Crystal  Case  Theory  Remark  Result
amorphous SiO2 (OSiMe3: 2.1 nm⁻², OH: 2.1 nm⁻²)  Hf atom (bonded to 4 I, and to 2 O of the surface) of intact adsorbed HfI4, surface concentration Γ = 0.69 nm⁻²  PBEsol ΔSCF on r2SCAN+rVV10 geometries  not checked against measurements; one small patch, and a learned potential made the glass; the surface is metastable, as it has a lower form; less sure for a transition metal in a compound  Hf 4f7/2 binding energy shift relative to Hf bonded to 4 I in gas-phase HfI4 -1.66 eV
hydroxylated m-HfO2(-111) slab with 2.3 singly coordinated and 2.3 bridge-bonded OH groups per nm² of surface  surface Hf atom (bonded to 6 O, and to Cl of the adsorbate; 1.9 Å below the adsorbate-free surface's top heavy atom; one of 3 alike) beside reacted GeCl4 (split into Cl3Ge (on Hf and O) and Cl (on Hf)), surface concentration Γ = 0.76 nm⁻²  r2SCAN ΔSCF on r2SCAN+rVV10 geometries  its lab check passed, but had no case like this; other products may be lower; less sure for a transition metal in a compound  Hf 4f7/2 core-level shift with respect to the substrate line 0.09 eV; initial-state Hf 4f7/2 chemical shift referenced to the substrate signal 0.05 eV; final-state relaxation term in BE(Hf 4f7/2) − BE(substrate Hf 4f7/2) 0.04 eV
amorphous Si3N4 surface bearing 4.3 F nm⁻² and 4.3 NH nm⁻²  Hf atom (bonded to 4 Cl, and to N of the surface) of intact adsorbed HfCl4, surface concentration Γ = 0.86 nm⁻²  r2SCAN ΔSCF on r2SCAN+rVV10 geometries  not checked against measurements; one small patch, and a learned potential made the glass; the surface is metastable, as it has a lower form; less sure for a transition metal in a compound  Hf 4f7/2 binding energy shift relative to Hf bonded to 4 Cl in gas-phase HfCl4 -1.96 eV; ΔBE_initial(Hf 4f7/2) vs. Hf bonded to 4 Cl in HfCl4(g) -0.93 eV; final-state relaxation contribution to the Hf 4f7/2 chemical shift from hafnium bonded to 4 chlorine atoms in the free HfCl4 molecule -1.03 eV
surface-hydroxylated m-ZrO2(-111) (4.5 OH_br/nm²)  Hf atom (bonded to 4 N, and to 2 O of the surface) of intact adsorbed Hf(NEtMe)4, surface concentration Γ = 0.75 nm⁻²  PBEsol ΔSCF on r2SCAN+rVV10 geometries  not checked against measurements; at best metastable, as a reacted form is lower; a bond of the surface opens; less sure for a transition metal in a compound  Hf 4f7/2 BE shift (ref. Hf bound to 4 N in gaseous TEMAH) 0.09 eV
amorphous Al2O3 with 7.2 OH per nm²  Hf atom (bonded to O and 11 C, and to O of the surface) of intact adsorbed Hf(MeCp)2Me(OMe), coverage 0.45 per nm²  PBEsol ΔSCF on r2SCAN+rVV10 geometries  not checked against measurements; one small patch, and a learned potential made the glass; the surface is metastable, as it has a lower form; a bond of the surface opens; less sure for a transition metal in a compound  core-level Hf 4f7/2 binding-energy shift (relative to Hf bonded to O and 11 C in gaseous Hf(MeCp)2Me(OMe)) -0.13 eV
Ru(0001), with a quarter layer of O in hcp hollows (2×2)  Hf atom (bonded to 4 N, and to O of the surface) of intact adsorbed Hf(NEtMe)4, coverage 0.57 per nm²  r2SCAN ΔSCF on r2SCAN+rVV10 geometries  not checked against measurements; less sure for a transition metal in a compound  core-level Hf 4f7/2 binding-energy shift (relative to Hf bonded to 4 N in gaseous Hf(NEtMe)4, after adding the adsorbate-free surface's work function) 0.75 eV; initial-state part of the Hf 4f7/2 shift (relative to Hf bonded to 4 N in gaseous Hf(NEtMe)4, after adding the adsorbate-free surface's work function) 2.42 eV; final-state (screening) part of the Hf 4f7/2 shift (relative to Hf bonded to 4 N in gaseous Hf(NEtMe)4, after adding the adsorbate-free surface's work function) -1.67 eV
pristine MgO (100) facet  Hf atom (in a molecule with no bond to the surface; bonded to 3 N and 5 C) of intact adsorbed HfCp(NMe2)3, surface concentration Γ = 0.71 nm⁻²  PBEsol ΔSCF on r2SCAN+rVV10 geometries  not checked against measurements; less sure for a transition metal in a compound  Hf 4f7/2 BE shift vs. Hf bound to 3 N and 5 C in CpHf(NMe2)3 vapor 0.38 eV
zinc-blende ZnS(110) with one H2S per top-layer Zn, one third dissociated to SH + H  Hf atom (in Cl4Hf; bonded to 4 Cl, and to 2 S of the surface) of reacted HfCl4 (turned into Cl4H2HfS (with H2S from the slab, on S and Zn)), surface concentration Γ = 0.82 nm⁻²  r2SCAN ΔSCF on r2SCAN+rVV10 geometries  not checked against measurements; the surface is metastable, as it has a lower form; other products may be lower; less sure, as electrons probably drifted into a level that the hole pulls down; less sure for a transition metal in a compound  Hf 4f7/2 binding energy shift relative to Hf bonded to 4 Cl in gas-phase HfCl4 -2.13 eV; final-state relaxation contribution to the Hf 4f7/2 chemical shift from hafnium bonded to 4 chlorine atoms in the free HfCl4 molecule -1.47 eV
bare Mo(110)  Hf atom (in C14H20HfO; bonded to O, H and 7 C, and to Mo of the surface) of reacted Hf(MeCp)2Me(OMe) (rearranged), coverage 0.65 per nm²  RPBE ΔSCF on r2SCAN+rVV10 geometries  not checked against measurements; other products may be lower; less sure for a transition metal in a compound  core-level Hf 4f7/2 binding-energy shift (relative to Hf bonded to O and 11 C in gaseous Hf(MeCp)2Me(OMe), after adding the adsorbate-free surface's work function) -0.93 eV
amorphous Si2N2O (NH2: 1.7 nm⁻², OH: 3.4 nm⁻², NH: 3.4 nm⁻²)  Hf atom (bonded to 4 Cl, and to 2 N of the surface) of intact adsorbed HfCl4, surface concentration Γ = 0.85 nm⁻²  PBEsol ΔSCF on r2SCAN+rVV10 geometries  not checked against measurements; one small patch, and a learned potential made the glass; the surface is metastable, as it has a lower form; less sure for a transition metal in a compound  Hf 4f7/2 binding energy shift relative to Hf bonded to 4 Cl in gas-phase HfCl4 -2.09 eV